First-principles data

Crystal  Space group  Method  Shear modulus [GPa]  Young's modulus [GPa]
Al31O48Rh  #146  DFT (r2SCAN)  160  398
calcite-type AlBO3  R-3c  DFT (r2SCAN)  153  375
MgC2S2O6F6  R-3  r2SCAN+rVV10  14  33
LiSr2Ga7  C222  DFT (r2SCAN)  38  92
As4BeCdSn2  #121  r2SCAN+rVV10  35  89
LaPt2Al  Pnma  DFT (r2SCAN)  24  67
As2BaGa2  #14  r2SCAN+rVV10  28  69
CsCuS4Y2  #63  DFT (r2SCAN)  34  85
HgNi2Zr2  #127  DFT (r2SCAN)  55  147
beta-BiFeO3  -  r2SCAN+rVV10  74  197
Y3TaO7  C2221  r2SCAN+rVV10  88  221
HfZn  #221  DFT (r2SCAN)  55  143
In2Mg2Te5  #164  r2SCAN+rVV10  15  38
La2Cu2Ag  Cmmm  DFT (LDA)  21  57
BC3Lu3  #63  DFT (r2SCAN)  60  157
Br6CrTi  #163  r2SCAN+rVV10  11  26